r2SCAN+D3(BJ) predicts that Mg₇HgSe₆Te₂ (Amm2) (remark: doubtful: it includes the strain energy of another functional's geometry) has an E_f of -1.19 eV atom⁻¹.
Measurements on unstrained SnO2 (P42/mnm) find an electron mass of 0.3 m_e (density-of-states). vdW-DF-cx gives SnO₂ (I4/m) (uniaxially strained by +1.6% along [001]) a CBM effective mass of 0.28 m_0.
Stillinger-Weber (force field) predicts that Hg₄SSe₃ (Cm) has a lowest Γ-point phonon frequency excluding acoustic modes (imaginary reported as negative) of 47.06 1/cm.
PET-OMAD-S (machine-learned potential) predicts that CuAl₃ (Pm3̄m) has an E_f of -0.03 eV atom⁻¹.
AM05 gives HfTi₂Ta₃N₆ (Pmm2) (uniaxially strained by -0.75% along [001]) a DOS near EF (about ±0.4 eV) of 0.415 states/eV per atom.
DFT-PBEsol gives Al₃B₅N₈ (Cm) (ε = +2% along [100], all other strain components zero) a CBM effective mass of 0.42 m_0.
DFT-PBEsol predicts that TaNbC₂ (P3̄m1) has a DOS near EF (about ±0.2 eV) of 0.444 states/eV per atom, a mean carrier speed at the Fermi energy of 4.353 10⁵ m/s, a G_Hill of 171.4 GPa, an isotropic Young's modulus in the Voigt–Reuss–Hill (VRH) scheme of 432.4 GPa, a C11 of 523.8 GPa and a C12 of 145.5 GPa.
DFT-PBEsol predicts that LaMoP₃ (Ama2) has an atomic volume of 23.3 Å^3/atom.
MACE-MPA-0 (machine-learned potential) predicts that Sr₂SnZrO₆ (P4/mmm) has an E_f of -2.85 eV atom⁻¹.
PET-OMat-S (machine-learned potential) gives ThRh2Si2 (I4/mmm) (+2.4% biaxial strain in the (100) plane) a lowest Γ-point phonon frequency excluding acoustic modes (imaginary reported as negative) of 100.2 1/cm.
DFT-PBEsol predicts that Hf₃TeSSe₄ (Cm) has an atomic volume of 25.3 Å^3/atom.
DFT-PBEsol gives Pb7S4Se3 (R-3m) (-3% uniaxial strain along [11-20], other dimensions held) a ΔE vs. the undeformed cell of 7.883 meV atom⁻¹ and a longitudinal stress in uniaxial tension (+) or compression (−) of -3.164 GPa.
PET-OMat-S (machine-learned potential) predicts that BaSr₂Ti₂SnO₉ (P3m1) (+3% equibiaxial strain in (112̄0), other strain components zero) has a ΔE vs. the undeformed cell of 19.16 meV atom⁻¹ and an average in-plane stress (tensile positive) of 6.888 GPa.
HSE06@PBE gives ZrSi₇C₈ (P3m1) a computed bandgap energy of 1.75 eV.
GFN1-xTB (tight binding) predicts that GeSi₁₁ (C2) (sheared by +1.5% between the [100] and [010] axes) has a CBM effective mass of 0.37 m_0.
DFT-PBEsol predicts that CdHgSeTe (P3m1) has an E_f of -0.30 eV atom⁻¹.
DFT (LDA) predicts that α-quartz SiO2 (P3221) (at 3 GPa) (remark: doubtful) has a harmonic average of the effective mass of holes over crystal directions of 3.236 m_0.
rev-vdW-DF2 gives Sn₄SSeTe₂ (Pm) an E_f of -0.38 eV atom⁻¹.
GLLB-SC predicts that Sr₂PbSnF₈ (P4mm) has a computed direct gap Eg,dir of 5.628 eV.
CHGNet 0.3.0 (machine-learned potential) predicts that Y₂Re₄SiGeC₂ (Amm2) (under biaxial strain of -1.6% in the (001) plane) has an atomic volume of 15.9 Å^3/atom.
optB88-vdW gives Cu₄InGa₃O₈ (P3̄m1) (+2% equibiaxial strain in (101̄0), other strain components zero) a CBM effective mass of 0.45 m_0.
DFT-PBE predicts that SrPbHf₂O₆ (P4/mmm) has a lowest Γ-point phonon frequency excluding acoustic modes (imaginary reported as negative) of -83.19 1/cm.
DFT-PBE predicts that TiNbGe2Si2 (C2) (-0.8% biaxial strain in the (100) plane) has a DOS near EF (about ±0.2 eV) of 0.288 states/eV per atom, a ΔE vs. the undeformed cell of 2.154 meV atom⁻¹ and an average in-plane stress (tensile positive) of -2.717 GPa.
LAK gives TaWMoRu (F4̄3m) (under biaxial strain of +1% in the (001) plane) a computed bandgap energy of 0.00 eV.